PET-OMat-S (machine-learned potential) predicts that As3Al2N3P2 (space group #8) has a Hill shear modulus of 25.07 GPa, an isotropic Young's modulus in the Voigt–Reuss–Hill (VRH) scheme of 62.76 GPa, a polycrystalline Poisson's ratio ν (Hill average) of 0.252, an isotropic aggregate V_P of 4.553 km s⁻¹, a polycrystalline transverse sound velocity of 2.623 km s⁻¹ and a Debye temperature Θ_D from the average sound velocity of 334.4 K.
PET-OMat-S (machine-learned potential) gives W6Cu7 (space group #166) a Hill shear modulus of 81.56 GPa, an isotropic Young's modulus in the Voigt–Reuss–Hill (VRH) scheme of 218.7 GPa, a c11 of 346.6 GPa, a c12 of 195.6 GPa, a c13 of 158.1 GPa and a c33 of 346.6 GPa.